Calculated properties

At the DFT (r2SCAN) level, LiCoV4O8 (#166) shows a calculated bandgap of 0.00 eV.